DFT results

DFT (r2SCAN) run on MnSc₆P₂ in P6̄2m finished: ρλ product along the least favorable axis = 64.6 ×10⁻¹⁶ Ω m², spin polarization of the current = 3 %
DFT (r2SCAN) run on Mo₂TaB₄ in Immm finished: ρλ product along the least favorable axis = 11.3 ×10⁻¹⁶ Ω m²
DFT (r2SCAN) run on PdRhCa₂ in P4/mmm finished: ρλ product along the least favorable axis = 16.5 ×10⁻¹⁶ Ω m²
DFT (r2SCAN) run on Hg₂Sr₃ in P4/mbm finished: ρλ product along the least favorable axis = 28.7 ×10⁻¹⁶ Ω m²
r2SCAN+rVV10 run on Sn₄BaSb₂ in R3̄m finished: ρλ product along the least favorable axis = 48.4 ×10⁻¹⁶ Ω m²
DFT (r2SCAN) run on ZnAu₄Ac₂Si₃ in P4̄m2 finished: ρλ product along the least favorable axis = 28.2 ×10⁻¹⁶ Ω m²
DFT (r2SCAN) run on AlTi₆Sb₂ in P6̄2m finished: ρλ product along the least favorable axis = 95.9 ×10⁻¹⁶ Ω m²
DFT (r2SCAN) run on AlRhSc in P6̄2m finished: ρλ product along the least favorable axis = 26.4 ×10⁻¹⁶ Ω m²
DFT (r2SCAN) run on NiCaAs₂ in P4/nmm finished: ρλ product along the least favorable axis = 67.9 ×10⁻¹⁶ Ω m²
DFT (r2SCAN) run on PdNiLaGe₂ in P4/nmm finished: ρλ product along the least favorable axis = 24.0 ×10⁻¹⁶ Ω m²
DFT (r2SCAN) run on AlZn₂La₂ in Cmmm finished: ρλ product along the least favorable axis = 17.1 ×10⁻¹⁶ Ω m²
DFT (r2SCAN) run on MnFe2Ga3 in Cmmm finished: ρλ product along the least favorable axis = 23.4 ×10⁻¹⁶ Ω m²
DFT (r2SCAN) run on CuZrHf₄ in P4/mmm finished: ρλ product along the least favorable axis = 20.3 ×10⁻¹⁶ Ω m²
DFT (r2SCAN) run on Fe₉W₂Nb in R3̄m finished: ρλ product along the least favorable axis = 15.1 ×10⁻¹⁶ Ω m², spin polarization of the current = 29 %
DFT (r2SCAN) run on Pd₄IrY₅ in P4/mmm finished: ρλ product along the least favorable axis = 13.9 ×10⁻¹⁶ Ω m²
DFT (r2SCAN) run on LaPd2Pt3 in P6/mmm finished: ρλ product along the least favorable axis = 14.4 ×10⁻¹⁶ Ω m²